Computed values

SnSi$_{7}$C$_{8}$ (Cm) | PBEsol (remark: doubtful) | electron effective mass m*: 0.35 m₀
GeBi$_{2}$Te$_{4}$ (R$\bar{3}$m) | LDA | electron effective mass m*: 0.12 m₀
MgInS2I (P2/m) | PBEsol | electron effective mass m*: 0.18 m₀
SnPb$_{2}$Te$_{4}$ (Ama2) | PBE (remark: doubtful) | electron effective mass m*: 0.36 m₀
AlGa$_{2}$P$_{2}$Sb (Imm2) | LDA | electron effective mass m*: 0.17 m₀
Zn$_{3}$Mg$_{4}$O$_{7}$ (R$\bar{3}$m), +1.5% uniaxial strain along [1-100] | r2SCAN | electron effective mass m*: 0.38 m₀
SbSCl (Pnma) | r2SCAN+D3(BJ) | electron effective mass m*: 0.66 m₀
WSe$_{3}$ (P$\bar{4}$2$_{1}$m) | r2SCAN | electron effective mass m*: 2.42 m₀
Ge$_{3}$Si$_{7}$ (Cm), +2% biaxial strain in the (100) plane, other dimensions held | GFN1-xTB (tight binding) (remark: doubtful) | electron effective mass m*: 0.34 m₀
Mo$_{2}$SSe$_{3}$ (P3m1), +1% biaxial strain in the (0001) plane | rSCAN | electron effective mass m*: 0.67 m₀
MoWS$_{2}$Se$_{2}$ (P$\bar{6}$m2), +0.5% uniaxial strain along [1-100] | PBE+D3(BJ) | electron effective mass m*: 0.63 m₀
Al$_{2}$Ga$_{6}$NP$_{7}$ (Pm) | rSCAN | electron effective mass m*: 0.20 m₀